crystal  symmetry  system  theory  lattice constant a [Å]  length of lattice vector b [Å]  lattice parameter c [Å]  avg. dopant–NN distance (3 neighbors) [Å]  relative variation of the volume per atom [%]
Re₂STe₃  P1̄, no. 2  phosphorus substituting for sulfur, 1 out of 6  r²SCAN+D3(BJ)  6.906  6.834  7.110  2.376  -1.448